DFT (PBEsol) run on monoclinic HfZrN2O (Cm), +4.5% biaxial strain parallel to (010), zero out-of-plane strain finished: electron effective mass m* = 1.92 m0
DFT (PBEsol) run on orthorhombic Ba2ScTaO6 (Pmm2), biaxial ε∥ = -2%, (010) plane finished: energy difference ΔE with respect to the unstrained lattice = 13.58 meV per atom, half-trace of the in-plane stress tensor (compression negative) = -8.103 GPa
DFT (PBEsol) run on CuZn3SbO6 (R-3c) finished: a = 9.036 Å, unit-cell edge length c = 11.27 Å, crystal density = 5.972 g/cm^3, average nearest-neighbor distance = 1.983 Å
Stillinger-Weber (force field) run on Zn3HgS3Se (Pm) finished: G_VRH = 27.54 GPa, polycrystalline Young's modulus (Hill) = 73.65 GPa, Poisson's ratio (Hill) = 0.337, polycrystalline longitudinal elastic wave velocity vl = 4.546 km/s, transverse acoustic velocity vT in polycrystalline form = 2.253 km/s, elastic Debye temperature θD = 269.2 K